Ba2LaNbO6 [C2/m], -3.6% biaxial strain in the (001) plane
functional: r2SCAN
remark: doubtful
electron effective mass m*: 0.83 m0

TiSi2O6 [C222], +2.4% biaxial strain in the (100) plane, other dimensions held
functional: LDA
electron effective mass m*: 2.57 m0

Ga6AlInP8 [Pm], -1.6% uniaxial strain along [010]
functional: PBE+D3(BJ)
electron effective mass m*: 0.12 m0

HfZrTi2O8 [C222], +3% uniaxial strain along [010]
functional: r2SCAN
remark: doubtful
electron effective mass m*: 0.89 m0

CsInS2 [I4/mcm]
functional: WC
electron effective mass m*: 0.29 m0

demicheleite-(Br) (BiSBr) [Pnma], +1.5% uniaxial strain along [010]
functional: LDA
electron effective mass m*: 0.37 m0

KLiTa2O6 [R32]
functional: PBEsol
electron effective mass m*: 0.48 m0

NiAs-type MgTe [P63/mmc], +1% biaxial strain in the (10-10) plane
functional: BLYP
electron effective mass m*: 0.27 m0

HfSnS4 [P3m1], -2% biaxial strain in the (0001) plane
functional: PBE+D3(BJ)
electron effective mass m*: 0.50 m0

RbYS2 [R-3m]
functional: RPBE
electron effective mass m*: 0.63 m0

YScN2 [P4/mmm]
functional: r2SCAN
remark: doubtful
electron effective mass m*: 0.23 m0

CsGeI2Br [Pmmm], +1% uniaxial strain along [100]
functional: PBEsol
electron effective mass m*: 0.19 m0

MgSnZnO3 [P3m1]
functional: LDA
electron effective mass m*: 0.33 m0

HfVO4 [Cm]
functional: PBEsol
remark: doubtful: the gap is so narrow that the bands may be inverted
electron effective mass m*: 2.39 m0

Hf4Sn2SiGeO16 [Pmmm]
functional: PBE
electron effective mass m*: 0.35 m0

Hf3ZrS6Se2 [Pm]
functional: PBE+D3(BJ)
electron effective mass m*: 0.47 m0